Computed values

When a Si vacancy with added 2 H near the interface of HfO2 on Si(001) (3.1 Å into the Si from interface 1, the upper (001) face of Si against HfO2) is calculated with HSE (remark: one site in one model; one charge is only metastable; the passivant doesn't stay bonded at the defect; includes a wider rearrangement of the stack; its depth differs with its charge; this method missed its lab check), the (+2/+1) charge transition level above the Si VBM is -0.35 eV.

We ran TASK on a Si dangling bond (backed by two Si and one O) with added S near the interface of HfO2/SiO2 on Si(001) (0.6 Å into the Si from interface 1, the upper (001) face of Si against SiO2) (remark: one site in one model; one charge is only metastable; a lower structure may be missing; the passivant also bonds to other atoms; a nearby site is lower; a lower state of another sort isn't counted; its rebonding leaves an atom further out short of a bond; the same calculation in HSE06 missed its lab check) and found that its (+1/0) charge transition level above the Si VBM is -0.90 eV.

When a Si vacancy containing 3 H atoms close to the interface between Si₃N₄ and the underlying Si(001) (located in Si, interface 1 at a distance of 1.2 Å) is calculated with HSE (remark: one site in one model; a nearby site is lower; a lower state of another sort isn't counted; includes a wider rearrangement of the stack; its depth differs with its charge; this method missed its lab check), the (+1/0) charge transition level above the Si VBM is 0.30 eV.

When N on Si's site near the interface of nitrided SiO2 on Si(001) (2.6 Å into the Si from interface 1) is calculated with HISS (remark: one site in one model; one charge is only metastable; includes a wider rearrangement of the stack; the same calculation in HSE06 missed its lab check), the (-1/-2) charge transition level above the Si VBM is 1.44 eV.